* carbon interstitial near the interface of nitrided SiO<sub>2</sub> on polar 4H-SiC surfaces, 0.4 Å into the 4H-SiC from interface 1, the Si face, (0001), of 4H-SiC against nitrided SiO2, bonded to 4 Si at charge +2, bonded to 4 Si at charge -2: HISS (remark: one site in one model; the defect moves or rebonds away from this site; a charge may be bound only by the small cell; its depth differs with its charge; the same calculation in HSE06 missed its lab check) E<sub>t</sub> − E<sub>v</sub> (+2/+1), 4H-SiC 0.82 eV